Simulation summary

ωB97M-V/SMD//B3LYP-D4 predicts that HF attack in aqueous solution that breaks the Si–Si bond of the silicon model compound SiH3-SiH3 (2 extra explicit H2O, [etchant] = 1 M, associative pathway) (remark: this method missed its lab check) has an in vacuo electronic energy contribution to the free energy of activation at 25 °C of 149.8 kJ/mol, a solvation part of ΔG_act (continuum model, T = 25 °C) of -78.4 kJ/mol, a ZPE correction to the activation free energy at 25 °C of 2.0 kJ/mol, a thermal enthalpy term in the activation free energy at 25 °C of 0.5 kJ/mol and a −TΔS‡ at 25 °C of 40.6 kJ/mol.
rev-vdW-DF2 gives adsorbed CH3 on Ir(100) a shortest C–Ir bond length between adsorbate and surface of 2.10 Å, a shortest H–Ir bond length between adsorbate and surface of 1.84 Å and a longest carbon-hydrogen bond length in the adsorbate of 1.20 Å.
r2SCAN with a full core hole predicts that an O atom (neighbours Zn at 2.01 Å (which has 5 O), In at 2.10 Å (6 O), In at 2.18 Å (6 O), In at 2.23 Å (6 O)) in amorphous InZnO_x (In/Zn = 2/1) (undefected host, quenched structure no. 4, broadening width 1 eV, energies corrected to reproduce the experimental peak in ZnO) (remark: such values missed their lab check; a learned potential made the glass) has an O K-edge absorption onset at a cross section of 0.25 Mb of 531.76 eV, an O K-edge absorption centroid position in the 528–548 eV window of 538.25 eV, an O K-edge XAS peak position (1st of 2 peaks) of 534.3 eV and an O K-edge absorption peak energy (2nd of 2 peaks) of 537.5 eV.
r2SCAN+rVV10//rev-vdW-DF2 gives SiH4 adsorbed on CsCl-type RuSi(110), Ru/Si termination, F precoverage 14.4 nm⁻² (cell cross-section 0.97 nm^2) (remark: the same calculation in rev-vdW-DF2 missed its lab check on clean surfaces; the surface itself rearranges; an adsorbed state may be short-lived; only a state on top of the layer, and a chemisorbed one may have been missed; it may split as it lands; the layer has a lower arrangement that the search missed; may include a further rebuilding of the surface; the layer is metastable) a ΔE_ads (negative for stable adsorption) of -0.18 eV.
ωB97M-V/SMD//B3LYP-D4 predicts that the second transition state (TS2) of Si–Si bond oxidation by the HO2⁻ anion in water, Si(OH)3–SiH(SiH3)2 cluster model of Si (3 further explicit waters, etchant at 1 mol/L, multistep oxidation; at this point: Si-O forms, Si-Si breaks, O-O breaks and H transfer) has a Wiberg bond index of the Si–Si bond to the leaving group of 0.56, a central Si atomic charge (IAO) of 1.67 e and a charge of the departing Si atom in the intrinsic atomic orbital basis of -0.10 e.
PBEsol on r2SCAN+rVV10 geometries predicts that an MFM capacitor at V = 0 (film: Pca21 ZrO2 (001), both electrodes: Pt (111)) (8 cation layers thick, fcc Pt strained to match the film, abrupt interfaces, single domain, polarization referenced to cubic fluorite) (remark: the same calculation in HSE06 missed its lab check; the electrode is strained by up to 5.3%; an electrode reconstructed) has a hole injection barrier at the electrode to which the polarization points of 1.24 eV.
r2SCAN ΔSCF on r2SCAN+rVV10 geometries predicts that a C atom (in C2H6GaO; bonded to 3 H and C) of the adsorbed product of the step O-GaEt2* + H2O → O-GaEt(OH)* + C2H6 (earlier: GaEt3 binds at O-H and loses Et as C2H6) on (010)-oriented β-Ga2O3 with a hydroxylated surface (terminal OH: 5.8 × 10¹⁴ cm⁻², bridging OH: 5.8 × 10¹⁴ cm⁻²) (surface coverage 0.73 nm⁻²) (remark: its lab check passed, but had no case like this; the product may have lower forms) has a BE(C 1s) relative to E_vac of the surface prior to adsorption (single-line experimental calibration) of 290.03 eV.
TASK gives nitrogen substituting for oxygen near the interface of amorphous HfO2 on amorphous In3GaZn2O8 (site in the amorphous In3GaZn2O8 film, 2.6 Å off interface 1, bonds to 3 indium and 1 zinc) (remark: one site in one model; includes a wider rearrangement of the stack; the same calculation in HSE06 missed its lab check) a spacing of the (q/q−1) and (q+1/q) charge transition levels, U_eff = ε(q/q−1) − ε(q+1/q), at q = +1 of -0.58 eV and a spacing of the (q/q−1) and (q+1/q) charge transition levels, U_eff = ε(q/q−1) − ε(q+1/q), at q = 0 of 0.26 eV.
DFT-HSE06 gives a N substitutional on O paired with a Zn substitutional on In (N_O–Zn_In) in c-indium oxide (ground-state configuration in each charge state) (remark: the supercell may bias an open shell's anisotropy; not checked against measurements) a ΔEf (q = +2, EF = E_VBM) at a hydrostatic volume change ΔV/V0 = -1.5% of 80 meV, a ΔEf (q = +2, EF = E_VBM) at a hydrostatic volume change ΔV/V0 = +1.5% of -88 meV, a formation energy relative to the unstrained crystal at -2% biaxial strain in the (001) plane, most stable orientation, defect charge +2, Fermi energy at the valence band edge of 19 meV, a formation energy relative to the unstrained crystal at +2% biaxial strain in the (001) plane, most stable orientation, defect charge +2, Fermi energy at the valence band edge of -158 meV, a change in defect formation energy at -1% strain under uniaxial stress along [110] for charge state +2, most favorable orientation, Fermi level at the VBM of -26 meV and a change in defect formation energy at +1% strain under uniaxial stress along [110] for charge state +2, most favorable orientation, Fermi level at the VBM of -40 meV.
CCSD(T)//ωB97X-D3(BJ) predicts that gaseous NMe2 (name: dimethylaminyl radical) (remark: not checked against measurements) has an adiabatic ionization potential with rearrangement of the cation of 5.73 eV.
DFT-r2SCAN predicts that an O atom (bonded to 1 Ga and 3 Zn; 3.58 Å from the defect) at an O vacancy holding one H (charge -1; as H on metal; the missing O was bonded to 4 Zn; nearest metals Zn at 1.7 Å, Zn at 2.0 Å, Zn at 2.3 Å, Zn at 2.7 Å and Zn at 3.3 Å) in amorphous GaZnO_x (Ga/Zn = 1/2) (remark: not checked against measurements; a learned potential made the glass; it may ionize in a larger cell; metals trap two of the electrons, and in HSE06 such forms are almost never as stable as charge +1; includes a lasting rearrangement of the glass; without the cell's charged background, about 0.2 eV higher per unit of positive charge; with the core hole its sign may differ) has an initial-state O 1s binding energy relative to the average for oxygen in the defect-free film of -0.28 eV and an O 1s BE shift (initial state only, same atom, defective minus pristine) of -0.59 eV.
r2SCAN+rVV10 predicts that an Au interstitial defect (Au_i) in B1 lead sulfide has a nearest-neighbour Au–S distance, charge state +1 of 2.31 Å.
DFT-HSE06 gives a Li substitutional on Al paired with a Sc substitutional on Al (Li_Al–Sc_Al) in aluminum nitride (charge 0, spin 1, about Cs symmetry, nucleus: Al with 4 N at 1.87 to 1.88 Å, 1.88 Å from the atom with the most spin, mean of 2 alike) (remark: the isotropic part lacks core polarization) a ²⁷Al principal hyperfine constant Aii (smallest in magnitude) of -12.7 MHz, an aluminum-27 A-tensor principal value ranked second by magnitude of -14.0 MHz and a largest-magnitude principal component of A(²⁷Al) of -14.2 MHz.
DD-PBE0 on HSE06 geometries gives a Mg substitutional on Si paired with a Ti substitutional on Si (Mg_Si–Ti_Si) in 4H-silicon carbide (4H polytype, charge 0, spin 1, on the quasi-cubic site of Si and the quasi-cubic site of Si, about C1 symmetry, nucleus: Si with 4 C at 1.84 to 1.88 Å, 3.78 Å from the atom with the most spin) (remark: the ground state is unsure) a local spin population from Voronoi analysis of 0.001 electrons.
DFT-r2SCAN predicts that an O vacancy with added NH near the a-HfO2/a-InGa3Zn2O8 interface (depth in a-HfO2 = 0.2 Å, relative to interface 1) (remark: one site in one model; the glass itself may hold the carrier; the passivant doesn't stay bonded at the defect; includes a wider rearrangement of the stack; the same calculation in HSE06 missed its lab check) has a +5/+4 CTL referenced to the VBM of amorphous InGa3Zn2O8 of 1.00 eV.
r2SCAN+rVV10 predicts that Hf(NEtMe)4 adsorbed on fluorinated rutile SnO2(110), with 4.7 terminal F and 4.7 bridging F per nm² (coverage 0.58 per nm², intact) (remark: not checked against measurements; a lower structure may have been missed; depends on the slab's thickness; at best metastable, as a reacted form is lower in r2SCAN+rVV10) has a binding energy to the surface (negative if bound) of -3.00 eV.